| formula | space group | system | functional | remark | change in relaxed cleavage energy per carbon atom (energy of segregation from the crystal to the cleaved surface, negative means embrittlement) [eV] | relative shift of the relaxed separation work from the pure-crystal value [%] | energy per unit cross-sectional area to cleave into two relaxed surfaces [J/m2] |
|---|---|---|---|---|---|---|---|
| MoSi2 | I4/mmm | cleavage through a sheet of C on Si sites in the (001) plane, C11b structure, 2.44 C per nm² or 1 per 4 primitive cells of the plane, neutral cell, cut between atomic planes 1.33 Å apart, with Si outermost on both sides | DFT-r2SCAN | not checked against measurements | -2.31 | -18.3 | 4.02 |